rhombohedral PtTe (space group R-3m, rhombohedral) | r2SCAN | theoretical density: 10.81 g/cm^3 | formation energy with respect to competing phases: 149 meV atom⁻¹ | D(E_F): 0.51 per eV per atom
tetragonal InAlN2 (space group P-4m2, tetragonal) | r2SCAN | theoretical density: 5.51 g/cm^3 | formation energy with respect to competing phases: 81 meV atom⁻¹ | cohesive energy of the solid: 4.68 eV/atom
hexagonal ZrTi3 (space group P6/mmm, hexagonal) | r2SCAN | theoretical density: 5.13 g/cm^3 | formation energy with respect to competing phases: 34 meV atom⁻¹ | cohesive energy of the solid: 4.90 eV/atom | D(E_F): 0.76 per eV per atom
rhombohedral Sb2Se2S (space group R3m, rhombohedral) | r²SCAN+rVV10 | theoretical density: 5.49 g/cm^3 | cohesive energy of the solid: 3.07 eV/atom
trigonal Bi2In2Te5 (space group P-3m1, trigonal) | rev-vdW-DF2 | theoretical density: 6.65 g/cm^3 | formation energy with respect to competing phases: 3 meV atom⁻¹
cubic Mn3Si (trimanganese silicide) (space group Pm-3m, cubic) | r2SCAN | theoretical density: 6.51 g/cm^3 | formation energy with respect to competing phases: 51 meV atom⁻¹ | cohesive energy of the solid: 3.82 eV/atom | D(E_F): 0.45 per eV per atom; vs observed: Mn3Si (β): density 6.6 g/cm³ (high-temperature form)
tetragonal Y4TeSe3 (space group I4/mmm, tetragonal) | r²SCAN+rVV10 | theoretical density: 5.96 g/cm^3 | formation energy with respect to competing phases: 67 meV atom⁻¹ | cohesive energy of the solid: 5.36 eV/atom | D(E_F): 0.49 per eV per atom
SiSe4 (space group I-42d) | r²SCAN+rVV10 | theoretical density: 4.32 g/cm^3 | cohesive energy of the solid: 3.31 eV/atom
monoclinic Cu10Mn3S8 (space group Cc, monoclinic) | r2SCAN | theoretical density: 5.06 g/cm^3 | formation energy with respect to competing phases: 30 meV atom⁻¹ | cohesive energy of the solid: 3.89 eV/atom
C14 VBe2 | r2SCAN | theoretical density: 3.94 g/cm^3 | formation energy with respect to competing phases: -49 meV atom⁻¹ | cohesive energy of the solid: 4.34 eV/atom | D(E_F): 0.53 per eV per atom; vs observed: density 3.8 g/cm³
K2TlZn6Sc3O12 (space group C2/m) | r2SCAN | theoretical density: 5.36 g/cm^3 | formation energy with respect to competing phases: 31 meV atom⁻¹ | cohesive energy of the solid: 4.69 eV/atom
In2Te3Se2 (space group C2/m) | r²SCAN+rVV10 | theoretical density: 5.87 g/cm^3 | formation energy with respect to competing phases: 26 meV atom⁻¹ | cohesive energy of the solid: 3.00 eV/atom